DFT results

formula	symmetry	method	G [GPa]	modulus of elasticity [GPa]
tetragonal Fe2 K1 P4	I4/mmm	r2SCAN meta-GGA	65	158